Calculated properties

With DFT-LDA, we obtain for tetragonal BaSrHf2O6 (P4/mmm) (+3% equibiaxial strain in (110)) a calculated band gap of 3.12 eV.
With GGA-PBEsol, we obtain for Zn2SeTe (P3m1) (+2% biaxial strain in the (0001) plane) a calculated band gap of 0.48 eV. When unstrained ZnSe0.5Te0.5 (alloy, F-43m) is measured, the band gap is 2.12 eV.
Calculations on SnGeSeTe (Pmn2$_1$, no. 31) (+3% biaxial strain in the (010) plane) with PBE0 yield a calculated band gap of 1.54 eV.
Calculations on wurtzite BP (P63mc) with WC yield a calculated band gap of 0.87 eV. In experiments on BP (F-43m), the band gap is 2.0 eV (298 K).
Calculations on CdZnO$_2$ (P3m1, no. 156) with HSE06+D3(BJ) yield a calculated band gap of 1.46 eV.
With LAK, we obtain for NaInClI (R3m, no. 160) (at 2 GPa) a calculated band gap of 2.50 eV.
Calculations on CaCu$_5$ (P6/mmm, no. 191) (+1% biaxial strain in the (0001) plane) with r²SCAN yield a calculated band gap of 0.00 eV.
With HSE06@PBE, we obtain for a sheet of GeBi2Te4 (-0.8% biaxial strain in its plane) a calculated band gap of 0.89 eV.
Calculations on HfZrS$_4$ (P$\bar{3}$m1, no. 164) with GW (G₀W₀@PBE) yield a calculated band gap of 1.55 eV.
With GGA-PBEsol, we obtain for In$_3$Ga$_3$N$_4$As$_2$ (Cm, no. 8) (+1% biaxial strain in the (001) plane) a calculated band gap of 0.00 eV.
With HSE, we obtain for zincblende aluminum monophosphide (+2.25% biaxial strain in the (001) plane, other dimensions held) a calculated band gap of 2.33 eV. When unstrained AlP (F-43m) is measured, the band gap is 2.45 eV (300 K, indirect).
With GGA-PBEsol, we obtain for ZrP2 (Pnma) (+3% uniaxial strain along [010]) a calculated band gap of 0.00 eV.
Calculations on ScGaN$_2$ (P4/mmm, no. 123) with HSEsol yield a calculated band gap of 0.57 eV.
Calculations on In$_3$AlN$_4$ (Pm, no. 6) (+2% uniaxial strain along [100]) with PBE0@PBE yield a calculated band gap of 1.85 eV.
Calculations on Ga3AlN4 (Pm) (-1.5% biaxial strain in the (001) plane) with GW (G₀W₀@PBE) yield a calculated band gap of 3.82 eV. Experimentally, Al0.25Ga0.75N (alloy) has an optical gap of 4.2 eV (film, nanostructure, 10 K, approximate absorption edge, waveguide layer in GaN quantum dot heterostructure, photoluminescence excitation).
Calculations on Na$_4$TeO$_5$ (P$\bar{1}$, no. 2) (-3.6% biaxial strain in the (100) plane, other dimensions held) with PBE0@PBE yield a calculated band gap of 4.65 eV.
Calculations on sodium lanthanum titanate (Amm2, no. 38) with GGA-PBE yield a calculated band gap of 2.16 eV.
Calculations on DyMn2Si2 (I4/mmm) with GGA-PBEsol yield a calculated band gap of 0.00 eV.
Calculations on W$_2$MoO$_9$ (Cmmm, no. 65) (-3% biaxial strain in the (001) plane) with HSE06@PBE yield a calculated band gap of 1.88 eV.
Calculations on Li$_2$Ag$_4$O$_3$ (P$\bar{3}$m1, no. 164) (at 2 GPa) with rSCAN yield a calculated band gap of 0.00 eV.
With rev-vdW-DF2, we obtain for SrGeCl4 (P4/nmm) (on the lattice of BaGeCl4) a calculated band gap of 3.02 eV.
With r²SCAN, we obtain for Ni$_7$Si$_4$ (P$\bar{6}$m2, no. 187) (-0.5% biaxial strain in the (0001) plane) a calculated band gap of 0.00 eV.
Calculations on SnSi3O8 (P2/m) with HSE06@PBE yield a calculated band gap of 4.65 eV.
With GGA-PBE, we obtain for TiCuSb (P6$_3$/mmc, no. 194) (on the lattice of TiCuBi) a calculated band gap of 0.00 eV.